With r2SCAN+rVV10, we obtain for Sr4RhCuZn2 (space group P-6m2) an optical dielectric constant (real part, 633 nm) of -7.0 and an imaginary part of the dielectric constant at a wavelength of 633 nm of 8.8.

Calculations on ZrNiSi2 (space group Cmcm) with DFT (r2SCAN) yield an optical dielectric constant (real part, 633 nm) of 0.45 and an imaginary part of the dielectric constant at a wavelength of 633 nm of 23.

Calculations on BaZnP2 (space group I4/mmm) with DFT (r2SCAN) yield an optical dielectric constant (real part, 633 nm) of 3.8 and an imaginary part of the dielectric constant at a wavelength of 633 nm of 2.0.

With DFT (r2SCAN), we obtain for SrY2Ag2 (space group P4/mbm) an optical dielectric constant (real part, 633 nm) of -7.1 and an imaginary part of the dielectric constant at a wavelength of 633 nm of 9.5.

Calculations on Ni8AlAs2 (space group Immm) with DFT (r2SCAN) yield an optical dielectric constant (real part, 633 nm) of -7.1 and an imaginary part of the dielectric constant at a wavelength of 633 nm of 17.

With DFT (r2SCAN), we obtain for Au2AgGe (space group Fm-3m) an optical dielectric constant (real part, 633 nm) of -1.4 and an imaginary part of the dielectric constant at a wavelength of 633 nm of 32.

Calculations on body-centered cubic Al with DFT (r2SCAN) yield an optical dielectric constant (real part, 633 nm) of -64 and an imaginary part of the dielectric constant at a wavelength of 633 nm of 14.

With DFT (r2SCAN), we obtain for ScCoPdAl (space group F-43m) an optical dielectric constant (real part, 633 nm) of -0.55 and an imaginary part of the dielectric constant at a wavelength of 633 nm of 14.

With DFT (r2SCAN), we obtain for Ca3Zn11 (space group Immm) an optical dielectric constant (real part, 633 nm) of -15 and an imaginary part of the dielectric constant at a wavelength of 633 nm of 18.

With DFT (r2SCAN), we obtain for CaLaAgIn (space group F-43m) an optical dielectric constant (real part, 633 nm) of -1.1 and an imaginary part of the dielectric constant at a wavelength of 633 nm of 20.

With DFT (r2SCAN), we obtain for Pd6AlSb2 (space group P-62m) an optical dielectric constant (real part, 633 nm) of -0.33 and an imaginary part of the dielectric constant at a wavelength of 633 nm of 26.

Calculations on Li2PdH5 (space group Cmcm) with DFT (r2SCAN) yield an optical dielectric constant (real part, 633 nm) of -0.03 and an imaginary part of the dielectric constant at a wavelength of 633 nm of 0.62.

Calculations on Pd6AuBi (space group P4/mmm) with DFT (r2SCAN) yield an optical dielectric constant (real part, 633 nm) of -8.8 and an imaginary part of the dielectric constant at a wavelength of 633 nm of 23.

With DFT (r2SCAN), we obtain for Nb2WMo (space group F-43m) an optical dielectric constant (real part, 633 nm) of -2.8 and an imaginary part of the dielectric constant at a wavelength of 633 nm of 24.

With DFT (r2SCAN), we obtain for Sc3Ir2Pt (space group P4/mmm) an optical dielectric constant (real part, 633 nm) of -7.4 and an imaginary part of the dielectric constant at a wavelength of 633 nm of 10.

Calculations on BaIn3Sn2 (space group C2/m) with DFT (r2SCAN) yield an optical dielectric constant (real part, 633 nm) of -4.4 and an imaginary part of the dielectric constant at a wavelength of 633 nm of 29.

With DFT (r2SCAN), we obtain for MgTaRu2 (space group Fm-3m) an optical dielectric constant (real part, 633 nm) of 11 and an imaginary part of the dielectric constant at a wavelength of 633 nm of 24.

With r2SCAN+rVV10, we obtain for Sr3Pt4Sb4 (space group Immm) an optical dielectric constant (real part, 633 nm) of 0.90 and an imaginary part of the dielectric constant at a wavelength of 633 nm of 9.4.

Calculations on SrNiZn (space group C2/m) with DFT (r2SCAN) yield an optical dielectric constant (real part, 633 nm) of -2.9 and an imaginary part of the dielectric constant at a wavelength of 633 nm of 16.

With DFT (r2SCAN), we obtain for Mg3PdAu (space group Cmcm) an optical dielectric constant (real part, 633 nm) of -13 and an imaginary part of the dielectric constant at a wavelength of 633 nm of 13.

With DFT (r2SCAN), we obtain for Ba9Pb3N2 (space group P-3m1) an optical dielectric constant (real part, 633 nm) of 12 and an imaginary part of the dielectric constant at a wavelength of 633 nm of 17.

Calculations on Ag2Au (space group Immm) with DFT (r2SCAN) yield an optical dielectric constant (real part, 633 nm) of -16 and an imaginary part of the dielectric constant at a wavelength of 633 nm of 2.5.

Calculations on GaGe2Bi (space group I-42d) with r2SCAN+rVV10 yield an optical dielectric constant (real part, 633 nm) of 9.3 and an imaginary part of the dielectric constant at a wavelength of 633 nm of 14.

With DFT (r2SCAN), we obtain for Y4IrAg (space group F-43m) an optical dielectric constant (real part, 633 nm) of 2.5 and an imaginary part of the dielectric constant at a wavelength of 633 nm of 20.